r²SCAN+D3(BJ) gives a two-dimensional (2D) nanosheet of monoclinic ClSV (#12) (2-layer) a largest spin moment on one atom of 1.833 μB.
r²SCAN+D3(BJ) gives alpha-copper diarsenate (remark: not the ground state) a largest spin moment on one atom of 0.732 μB.
HSE predicts that a (010) slab of orthorhombic Ca₂MnO₄ (dicalcium manganate) (#55) (film 4.6 angstroms in thickness) has a largest spin moment on one atom of 2.835 μB.
N12 gives orthorhombic magnesium chromium gallium sulfide (MgCrGaS₄) (#74) a largest spin moment on one atom of 2.795 μB.
AM05 gives monoclinic barium vanadium oxide (Ba₂V₃O₉) (#4) a largest spin moment on one atom of 0.910 μB.
PBEsol+U predicts that rhombohedral calcium plutonium oxide (CaPuO₄) (#166) has a largest spin moment on one atom of 2.701 μB.
HSE06+D3(BJ) predicts that a two-dimensional (2D) nanosheet of monoclinic TiCl₃ (titanous chloride) (#15) (2-layer) has a largest spin moment on one atom of 0.873 μB.
DFT-LDA predicts that a (010) slab of orthorhombic silver chromium gallium fluoride (Ag₂CrGaF₈) (#65) (film 7.6 angstroms in thickness) has a largest spin moment on one atom of 2.972 μB.
r²SCAN predicts that F replacing O (4-fold site) in triclinic MoN₂Na₄O₂ (#2) (sublattice concentration 1/8) (remark: doubtful: differences from other cells or methods may come from unequal k-meshes, smearings or other settings) has a largest spin moment on one atom of 0.310 μB.
TASK predicts that C substituting for N (next to 3 Al and 3 In) in Sc2InAlN4 (R3m) (1 in 16) has a largest spin moment on one atom of 0.279 μB.
rMS-RPBEl predicts that a (100) slab of tetragonal Pb₂FeTaO₆ (lead ferrotantalate) (#87) (film 11.2 angstroms in thickness) (remark: not the ground state) has a largest spin moment on one atom of 4.023 μB.
mBEEF predicts that orthorhombic LiMnPO₄ (lithium manganese(II) phosphate) (#63) (remark: not the ground state) has a largest spin moment on one atom of 4.610 μB. Experimentally, LiMnPO4 (olivine, Pnma) has an ordered moment of 5.2 μB (for Mn, neutron diffraction).
HSE gives a two-dimensional (2D) nanosheet of monoclinic titanium manganese selenide (TiMnSe₄) (#12) (2-layer) a largest spin moment on one atom of 3.720 μB.
HSE predicts that a two-dimensional (2D) nanosheet of triclinic nickel tantalum fluoride (NiTa₂F₁₂) (#2) (1-layer) has a largest spin moment on one atom of 1.811 μB.
HSE03 predicts that the (110) surface of HfFeIrGa (F-43m) (4.3 Å film) has a largest spin moment on one atom of 2.788 μB.
HSE12s predicts that rhombohedral sodium samarium bromide (Na₃SmBr₆) (#148) has a largest spin moment on one atom of 5.021 μB.
r²SCAN gives Sr replacing Na in cubic sodium chromium fluoride (NaCrF₆) (#225) (sublattice concentration 1/4) a largest spin moment on one atom of 1.228 μB.
HISS gives a (010) slab of monoclinic titanium vanadium oxide (TiVO₄) (#11) (film 7.3 angstroms in thickness) a largest spin moment on one atom of 1.546 μB.
HSE predicts that a (001) slab of monoclinic KFeCl₄ (potassium tetrachloridoferrate(III)) (#14) (film 14.6 angstroms in thickness) has a largest spin moment on one atom of 4.042 μB.
r²SCAN gives monoclinic Cl₂F₂KMn (#12) (remark: not the ground state) a largest spin moment on one atom of 3.353 μB.
HSE gives a (010) slab of monoclinic silver manganese fluoride (Ag₃MnF₇) (#8) (film 10.6 angstroms in thickness) a largest spin moment on one atom of 2.698 μB.
GGA-PBEsol gives monoclinic Cl₄F₂K₂Ru (#12) a largest spin moment on one atom of 1.198 μB.
GGA-PBEsol gives neutral interstitial Te in monoclinic Ag₂Mo₃O₁₆Te₃ (#5) (24-atom host supercell) (remark: doubtful: differences from other cells or methods may come from unequal k-meshes, smearings or other settings) a largest spin moment on one atom of 0.785 μB.
WC gives tetragonal Cl₂Cs₂F₄Rh (#139) a largest spin moment on one atom of 0.679 μB.